Computed values

Formula, Space group, Theory, Magnitude of the longitudinal piezoelectric coefficient d33 along c [pC/N]
thiogallate-type CdAl2S4, -, "r2SCAN, for one domain at 0 K", 0.0
cubic Zn(CN)2, P-43m, "r2SCAN, for one domain at 0 K", 0.0
Cs2TeSe2, Cmc21, "r2SCAN+rVV10, for one domain at 0 K", 12.3
YBiMoO6, Pca2_1, "r2SCAN, for one domain at 0 K", 11.8